Calculated properties

Calculations on the (110) surface plane of RuFeRhGa in F-43m, #216 (8.4 Å thick layer) with WC yield a net magnetization of 0.95 μB/atom.

With r²SCAN+rVV10, we obtain for the (0001) surface plane of Rh7Ni2 in P-31m, #162 (12.8 Å thick layer) a net magnetization of 0.48 μB/atom.